{"compound": "interstitial H in amorphous InGaZnO4 (cooled at 3 K/ps)", "system": "charge -1, as a hydroxyl whose O is bonded to Zn at 1.92 Å, In at 2.31 Å, with the next O 1.89 Å from H", "method": "r2SCAN", "remark": "a learned potential made the glass; this method's wavenumbers just missed their lab check", "O-H stretching frequency in the harmonic approximation [cm⁻¹]": 3628, "O–H bond distance [angstrom]": 0.969, "Bader charge on H [e]": 0.57}